DFT results

DFT (LDA) run on Au8S in Immm, started as Immm (remark: doubtful: it includes the strain energy of another functional's geometry) finished: formation energy from the elements = 0.29 eV per atom
DFT-PBE run on Nb6Ni6C in Fd-3m finished: formation energy from the elements = -0.29 eV per atom
DFT-r2SCAN run on ordered Ta0.5Nb0.5P in Imm2 (remark: doubtful: it includes the strain energy of another functional's geometry) finished: formation energy from the elements = -1.07 eV per atom
rSCAN run on Ti3AuC in Pm-3m finished: formation energy from the elements = -0.74 eV per atom